First-principles data

With r2SCAN+U, we obtain for BaMn(CO3)F2 (space group P63/m) a calculated min. direct gap of 4.62 eV and a calculated electronic band gap Eg with SOC included of 4.57 eV.

With PBE0, we obtain for AuF₄₈In₈Sc₇ (space group R3̄) (remark: the magnetic order is undecided) a magnetic moment per atom of 0.03 Bohr magnetons per atom.